Simulation summary

[r²SCAN] BaSrRhGe in R3m, rhombohedral, (11-20) surface plane, slab thickness = 8.6 Å: work function φ = 2.66 eV
[AM05] Co2Pt, thin (110)-oriented layer, film thickness ~7 Å, {100}-oriented with respect to the parent cubic axes, Fe in place of the outermost Co: magnetic moment = 1.63 μB/atom
[r²SCAN] La2Pd4Ga3Si in C222, orthorhombic, Cd atom occupying a Ga lattice site (4-fold site), 1 of 9 replaced: ΔE_sub = 0.83 eV
[vdW-DF-cx] hexagonal-diamond Ge in P63/mmc, B substituting for Ge, 1 in 48 (remark: doubtful: it includes the strain energy of another functional's geometry): ΔE_sub = 0.70 eV
[r²SCAN] Sc4Pd2CuGa in R-3m, rhombohedral, Ge atom occupying a Ga lattice site, 1 of 4 replaced: ΔE_sub = -0.24 eV
[r²SCAN] PdGa3, thin (100)-oriented layer, roughly 8 angstroms thick: computed E_gap = 0.00 eV
[MACE-MPA-0 (machine-learned potential)] LaPdAs in P63/mmc, hexagonal, Zn atom occupying an As lattice site, 1 of 8 replaced: ΔE_sub = 2.13 eV
[LDA] Al5PSb4 in Cm, As substituting for P, 1 in 5: computed widest band gap in the vicinity of the Fermi level = 0.726 eV, computed energy separation between the highest filled and lowest empty states = 0.726 eV